Simulation summary

Formula	Space group	System	Functional	Remark	Result
TaB2	P6/mmm	interstitial V	DFT-r2SCAN	not checked against measurements; the ideal crystal is unstable in this method; it pushes an atom of B off its site	E_sol(V) vs. bulk V 7.69 eV
gaseous SiCl(NMe2)3	-	name: chlorotris(dimethylamino)silane	G0W0@ωB97X-D3(BJ)//ωB97X-D3(BJ)	not checked against measurements	ionization energy of occupied level 14, counted from the highest, degenerate levels grouped 20.3 eV; ionization energy of occupied level 15, counted from the highest, degenerate levels grouped 21.2 eV; ionization energy of occupied level 16, counted from the highest, degenerate levels grouped 22.9 eV; ionization energy of occupied level 17, counted from the highest, degenerate levels grouped 24.4 eV; ionization energy of occupied level 18, counted from the highest, degenerate levels grouped 27.6 eV; ionization energy of occupied level 19, counted from the highest, degenerate levels grouped 28.1 eV